Computed values

A15 Mo was studied in PET-OMAD-S (machine-learned potential) (remark: without LO-TO splitting), where its top zone-centre optical mode equals 257 1/cm. MgAgCu2 (I-4m2) was studied in DFT (PBEsol), where its formation energy from the elements equals 0.0 eV per atom.